r²SCAN gives SrRh3 [R-3m] a unscreened plasma energy of free electrons of 3.13 eV, a least unscreened plasma energy over polarisations of 2.07 eV, a lowest plasmon of 9.73 eV, a plasmonic quality −ε1/ε2 at 633 nm of 0.50, a sunlight absorbed by an opaque piece of 31 % and a daylight through a 10 nm film of 20 %.